DFT results

r2SCAN predicts that BaPt$_5$Si$_{12}$ in C2/m, #12 has a mean atomic volume of 17.0 Å³ per atom.